Computed values

Formula, System, Method, Remark, Energy of the quintet relative to the triplet [kJ/mol], ΔE_ST (singlet minus triplet) [kJ/mol]
gaseous Co(CH3NC(CH3)NCH2)(Me-amd), "Me-amd: N,N'-dimethylacetamidinate", PW6B95-D3(BJ)//ωB97X-D3(BJ), spin-contaminated, 10.6, 36.3